DFT results

AlGaPd2Sr (I-4m2, #119) | DFT-HSE06 | DOS within ~0.2 eV of E_F: 0.409 states/eV per atom